Calculated properties

transition-state theory on HSE06-D3(BJ)//r2SCAN+rVV10 gives the reaction H(g) + Cl* → HCl(g) (abstraction by a radical) at a surface Si atom on otherwise H-terminated 3C-SiC(001)-(2×1) surface (H on an adjacent Si, 1.52 nm² surface cell) (remark: r2SCAN+rVV10 missed its lab check on barriers) a log10 of the number of barrier crossings per second per free site from the gas at 1 Torr, 1100 °C of 3.9, a log10 of the number of barrier crossings per second per free site from the gas at 1 Torr, 1350 °C of 4.2 and a log10 of the number of barrier crossings per second per free site from the gas at 1 Torr, 1600 °C of 4.4.

transition-state theory on rev-vdW-DF2//r2SCAN+rVV10 predicts that the etch step (*N)SiF3 + Cl(g) → *N• + SiClF3(g) (Cl• breaking the last Si-N back bond, from the Si side; once the site has reacted with 2 HF) on β-Si₃N₄(0001) surface terminated with 6.0 F and 6.0 NH per nm² (surface area of 1.50 nm² per cell) (remark: r2SCAN+rVV10 missed its lab check on barriers; semilocal DFT tends to lower or remove radicals' barriers; without the halogen atom's spin-orbit coupling) has a common logarithm of the reaction frequency per free site in s⁻¹ at 250 °C, gas supplied at 1 Torr of 4.8 and a common logarithm of the reaction frequency per free site in s⁻¹ at 600 °C, gas supplied at 1 Torr of 4.4.